vitreous MgAl2O4, one He atom, lowest-energy site in one cell, centered 2.48 Å from the nearest atom of the pristine glass, shortest contact He–O 2.54 Å | rev-vdW-DF2 on r2SCAN+rVV10 geometries (remark: not checked against measurements; a learned potential made the glass) | incorporation energy E_inc (free-gas reference, negative means bound) 0.22 eV
N2TaTi (I41/amd), V_Ta–F complex, F next to 6 N, 2 Ta and 1 Ti, one Ti atom on a site of Ta after leaving its own, vacancy formation included, F reservoir F2 gas, removed Ta relative to elemental Ta | DFT-r2SCAN (remark: not checked against measurements; the real crystal is probably full of vacancies, unlike this ideal one) | solution energy E_sol excluding zero-point energy -1.20 eV | E_sol (with ZPE) -1.15 eV